Computed values

non-crystalline In–Ga–Zn oxide with [In]:[Ga]:[Zn] = 1:3:6, Zn atom (bonded to 4 O; 3.28 Å from the defect) at an O vacancy with one H 4.0 Å away (charge -1; as H on metal; the missing O was bonded to 2 Ga and 2 Zn; the metals nearest to the vacant site are Ga at 1.3 Å, Zn at 1.8 Å, Zn at 2.0 Å, Zn at 3.1 Å and Ga at 3.6 Å) / LAK on r²SCAN geometries (remark: such values missed their lab check; a learned potential made the glass; metals trap two of the electrons, and in HSE06 such forms are almost never as stable as charge +1; includes a lasting rearrangement of the glass) / C_Q (e²qQ/h) of ⁶⁷Zn: 10.2 MHz
indium zinc oxide (amorphous, 1 In per 5 Zn), Zn atom (bonded to 4 O at 1.85 to 2.04 Å), quenched structure 3, no defects / HSE06 on r²SCAN geometries (remark: such values missed their lab check; a learned potential made the glass; the sign means little, as η is near 1) / C_Q (e²qQ/h) of ⁶⁷Zn: -23.8 MHz
non-crystalline In–Ga–Zn oxide with [In]:[Ga]:[Zn] = 2:1:3, Zn atom (bonded to 4 O at 1.94 to 2.05 Å), quenched structure 6, no defects / r²SCAN (remark: such values missed their lab check; a learned potential made the glass) / C_Q (e²qQ/h) of ⁶⁷Zn: 23.7 MHz / EFG tensor asymmetry: 0.43
amorphous In-Zn oxide (In:Zn = 1:2), Zn atom (bonded to 4 O; 3.86 Å from the defect) at interstitial H (charge -1; as H on metal; nearest metals Zn at 1.6 Å, In at 1.8 Å, Zn at 2.3 Å, Zn at 3.3 Å and In at 3.4 Å) / HSE06 on r²SCAN geometries (remark: such values missed their lab check; a learned potential made the glass; usually not the lowest form at this charge; the sign means little, as η is near 1) / C_Q (e²qQ/h) of ⁶⁷Zn: -20.4 MHz
amorphous Ga-Zn oxide (Ga:Zn = 1:5), Zn atom (bonded to 4 O; 3.69 Å from the defect) at an O vacancy (charge +2; the missing O was bonded to 4 Zn; nearest metals Zn at 2.1 Å, Zn at 2.6 Å, Zn at 2.7 Å, Zn at 2.8 Å and Zn at 3.4 Å) / LAK on r²SCAN geometries (remark: such values missed their lab check; a learned potential made the glass) / C_Q (e²qQ/h) of ⁶⁷Zn: -19.2 MHz
gallium zinc oxide (amorphous, 1 Ga per 2 Zn), Zn atom (bonded to 4 O at 1.93 to 2.10 Å), quenched structure 3, no defects / r²SCAN (remark: such values missed their lab check; a learned potential made the glass) / C_Q (e²qQ/h) of ⁶⁷Zn: 20.6 MHz / EFG tensor asymmetry: 0.47
non-crystalline In–Ga–Zn oxide with [In]:[Ga]:[Zn] = 1:1:2, Zn atom (bonded to 4 O; 3.24 Å from the defect) at an O vacancy with one H 2.1 Å away (charge -1; as H on metal; the missing O was bonded to 2 Ga and 1 Zn; the metals nearest to the vacant site are Ga at 1.4 Å, Ga at 1.4 Å, Zn at 2.1 Å, In at 3.1 Å and Zn at 3.1 Å) / LAK on r²SCAN geometries (remark: such values missed their lab check; a learned potential made the glass; metals trap two of the electrons, and in HSE06 such forms are almost never as stable as charge +1) / C_Q (e²qQ/h) of ⁶⁷Zn: -16.8 MHz
gallium zinc oxide (amorphous, 1 Ga per 1 Zn), Zn atom (with a share of the trapped electrons; neighbours O at 1.97, 2.11 and 2.30 Å; nearest metal Ga at 2.44 Å; 2.33 Å from the defect) at interstitial H (charge -1; as a hydroxyl; nearest metals Zn at 2.2 Å, Zn at 2.3 Å, Ga at 2.4 Å, Ga at 2.5 Å and Zn at 2.6 Å) / r²SCAN (remark: such values missed their lab check; a learned potential made the glass; metals trap two of the electrons; includes a lasting rearrangement of the glass) / C_Q (e²qQ/h) of ⁶⁷Zn: -28.7 MHz / EFG tensor asymmetry: 0.50
indium zinc oxide (amorphous, 1 In per 3 Zn), Zn atom (bonded to 4 O; 3.53 Å from the defect) at an O vacancy (charge +2; the missing O was bonded to 1 In and 2 Zn; nearest metals Zn at 2.2 Å, In at 2.2 Å, Zn at 2.2 Å, Zn at 2.5 Å and Zn at 2.8 Å) / LAK on r²SCAN geometries (remark: such values missed their lab check; a learned potential made the glass) / C_Q (e²qQ/h) of ⁶⁷Zn: -16.8 MHz